Crystal; Symmetry; System; Theory; Remark; Highest stable charge [e]; Lowest stable charge [e]
ordered InAs0.25P0.75; P-43m; Pd_i defect, an ordered alloy; DD-RSH-CAM; "a lower state may be missing; this method missed its lab check"; 1; 0.00
Ge4SeS3; P-1; interstitial Mo, an ordered alloy; r2SCAN+rVV10 with HSE06 band edges; "a lower state may be missing; a charge may not be stable; a further charge may be stable"; 4; -4